Simulation summary

At the GGA-PBEsol level, C (space group Fd-3m) (in shear on (111) along [-1-12], other stresses relaxed) (remark: not checked against measurements; the crystal gives way abruptly) shows an engineering shear strain at the peak stress of 28 %.
At the r2SCAN+rVV10 level, GaMe2(OiPr) adsorbed on α-cristobalite SiO2(101) with 4.9 single silanols per nm² (coverage 0.61 per nm², intact) shows a deformation energy of the surface of 0.51 eV, a deformation energy of the adsorbate of 0.46 eV, an interaction energy of the deformed adsorbate and surface of -2.44 eV and a nonlocal dispersion term of the adsorption energy of -0.37 eV.
According to RPBE-D3//r2SCAN+rVV10, B2H6 adsorption on fluorinated monoclinic HfO2(001), bridging F coverage 7.6 nm⁻² (coverage 0.95 per nm², reacted: 1 of its B on 1 O, 1 of its B on 1 Hf, 1 of its H on 1 Hf, rearranged, and in the adsorbate 1 B-H bond opened) (remark: not checked against measurements; one of several forms of this termination; the surface is metastable, as it has a lower form; other products may be lower) has a reactive adsorption energy from the gas (negative if exothermic) of -0.54 eV.
At the r²SCAN level, a suspended 1.47 nm diameter [100]-oriented nanowire of AlIr (space group Pm-3m, No. 221) (38 atoms/cell, cell formula Al19Ir19) shows a share of the bulk's bonds lost in the ideal cut (bonds of up to 3.11 Å) of 17 % and a share of undercoordinated atoms in the ideal cut of 58 %.
According to transition-state theory on optB88-vdW//r2SCAN+rVV10 (no better than guessing on published processes), the initial uptake of bis(ethylcyclopentadienyl)ruthenium after the inhibitor (dimethylamino)trimethylsilane (100 Pa; a layer with a one-molecule gap in each cell wherever it stays, which leaves SiOCH with none) on TiN(111), with a full layer of NH in the places of the next N versus methylated amorphous SiO2 (a model of SiOCH), with 2.8 Si-CH3 and 1.4 OH per nm² (precursor partial pressure 10 Pa) (remark: r2SCAN+rVV10 missed its lab check on sticking probabilities; first steps on ideal surfaces, not a film's selectivity; one patch of a glass that a learned potential made; the limits are for a further step that takes 1 s or no time; the slab may have a lower form; this approach missed its lab check on selectivity; uptake on NH-covered TiN may be too low; uptake on SiOCH may be too high) has a lower limit of log10 of the uptake rate on NH-covered TiN over that on SiOCH (150 °C) of -11.1 and a upper limit of log10 of the uptake rate on NH-covered TiN over that on SiOCH (150 °C) of -7.4.
According to RPBE + Boltzmann transport, AsRh2 (space group Fm-3m, No. 225) (remark: the same calculation in r2SCAN missed its lab check) has a phonon-limited resistivity at 295 K of 5.02 μΩ cm, a phonon-limited resistivity at 373 K of 6.45 μΩ cm and a phonon-limited resistivity at 673 K of 11.9 μΩ cm.
At the r²SCAN level, the point defect Pd_{In} in cubic In2O3 (lowest formation energy configuration for each q) (remark: not checked against measurements) shows a relaxation volume (charge +1, Fermi level at the valence band top) of -5.8 Å³, a relaxation volume (charge +1, Fermi level at the conduction band bottom) of -0.4 Å³, a slope of the formation energy with tensile biaxial strain in the (001) plane (charge +1, Fermi level at the valence band top) of 62 meV/%, a slope of the formation energy with tensile strain under uniaxial stress along [110] (charge +1, Fermi level at the valence band top, minimum over orientations) of 16 meV/% and a slope of the formation energy with tensile strain under uniaxial stress along [110] (charge +1, Fermi level at the valence band top, maximum over orientations) of 26 meV/%.
According to transition-state theory on optB88-vdW//r2SCAN+rVV10, the reaction PhCOOH → C7H5O2* + H* (PhCOOH = benzoic acid) on a-Si3N4 slab terminated by NH2 (4.3 nm⁻²) and NH (4.3 nm⁻²) (10 Pa gas pressure, 1.16 nm² cell) (remark: r2SCAN+rVV10 missed its lab check on sticking probabilities; its edge-sharing tetrahedra may be unusually reactive; no saddle was found; one patch of a glass that a learned potential made; the product can fall back, so it assumes a further step that takes 1 s; the slab has a lower form) has a log10 of the net rate per site in s⁻¹, ignoring competing reactions (150 °C) of 2.1, a log10 of the net rate per site in s⁻¹, ignoring competing reactions (250 °C) of -1.1, a log10 of the net rate per site in s⁻¹, ignoring competing reactions (350 °C) of -3.2 and a log10 of the net rate per site in s⁻¹, ignoring competing reactions (450 °C) of -4.7.
At the CCSD(T)//ωB97X-D3(BJ) level, electron ionization of gaseous SiH2(CF3) with neutral loss of SiH2 to leave CF3⁺ and 2 free electrons (remark: not checked against measurements) shows a thermochemical threshold energy at 0 K of 11.65 eV.
At the r2SCAN+rVV10 on rescaled r2SCAN geometries level, O at a vacancy trap site in Mo (space group Im-3m, No. 229) (oxygen uptake from H2O with H2 evolution, at a site bordered by 5 Mo, counting the cost of creating the vacancy) (remark: not checked against measurements) shows a solution energy (without zero-point energy) of 2.61 eV and a solution energy (with zero-point energy from r2SCAN) of 2.38 eV.
According to ωB97M-V/C-PCM//B3LYP-D4 with no outer waters, the ligand-exchange equilibrium [Zr(OH)4(H2O)2] + C3H4O4 ⇌ [Zr(C3H2O4)(OH)2(H2O)3] + H2O in water (ligand, in any protonation state: malonate) (remark: not checked against measurements, and ωB97M-V/SMD's mean absolute error on binding constants is 8.1 log units) has a log10 of the equilibrium constant at 25 °C of 7.3.
According to r²SCAN, wurtzite GaN with Sc on 8.33% of the cation sites (stress-free, one quasi-random Ga44Sc4N48 cell, single domain) (remark: the same calculation in r2SCAN+rVV10 missed its lab check) has a piezoelectric constant d33 of 3.7 pm/V, a piezoelectric constant d31 of -1.7 pm/V, a piezoelectric constant d15 of -3.0 pm/V and a piezoelectric constant d33,f of a clamped film (along c) of 2.64 pm/V.
At the HSE level, C on O's site in rutile GeO2 (space group P42/mnm) shows a distance from the C atom to its nearest neighbour, Ge (charge 0) of 1.95 Å, a displacement of the C atom from the lattice site (charge 0) of 0.04 Å, a distance from the C atom to its nearest neighbour, Ge (charge -1) of 1.88 Å and a displacement of the C atom from the lattice site (charge -1) of 0.03 Å.
At the transition-state theory on optB88-vdW//r2SCAN+rVV10 (no better than guessing on published processes) level, the initial uptake of MoCl5 after the inhibitor bis(dimethylamino)dimethylsilane (100 Pa; a layer with a one-molecule gap in each cell wherever it stays) on bare Ru(0001) versus amorphous SiO2 with 4.1 OH per nm² (precursor at 10 Pa) (remark: r2SCAN+rVV10 missed its lab check on sticking probabilities; first steps on ideal surfaces, not a film's selectivity; one patch of a glass that a learned potential made; the slab has a lower form; this approach missed its lab check on selectivity; uptake on Ru(0001) is rough) shows a log10 of the uptake rate on Ru(0001) over that on SiO2 (250 °C) of 4.1.
According to BEEF-vdW on rescaled rev-vdW-DF2 geometries, B_Co in CoSi2(110) (Co/Si-terminated, site depth 1.9 Å) (remark: the same calculation in rev-vdW-DF2 missed its lab check on pure metals) has a substitution energy (B taken from gaseous BH3 minus 3/2 H2, Co returned to ferromagnetic solid Co) of 0.43 eV and a segregation energy (from the like site 3.8 Å deep, negative if this site is favored) of -0.27 eV.
According to HSE, the point defect Si_{N} in GaN (total magnetization (μB): 0 for q = +5, 1 for q = +4) (remark: it has rearranged away from the named sites; one charge is never the lowest (negative U); the same atoms are lower as another defect; an unsure charge correction; the carrier changes its orbital on the way; from an extrapolated curve; such barriers missed their lab check, and real ones can be far lower) has a classical capture barrier from the configuration-coordinate curves (electron capture at charge +5) of 1.04 eV.